Calculated properties

Cu2Sb-type MnAlGe in P4/nmm (+2% biaxial strain in the (110) plane) was studied in HSE, where its net magnetization equals 1.2 Bohr magnetons per atom. When unstrained MnAlGe (Cu2Sb type, P4/nmm) is measured, the saturation moment per atom is 0.567 μB.
Within r²SCAN, RuSeF in P3m1 is found to have a net magnetization of 0.3 Bohr magnetons per atom.
SrMn2Sb2 in P-3m1 (+2% biaxial strain in the (0001) plane) was studied in HISS (remark: not the ground state; doubtful: it relaxed to a cell whose proportions differ from the given one's by over 8%), where its net magnetization equals 2.0 Bohr magnetons per atom.
VNiSb in F-43m (at 2.5 GPa) was studied in r2SCAN+rVV10, where its net magnetization equals 0.7 Bohr magnetons per atom.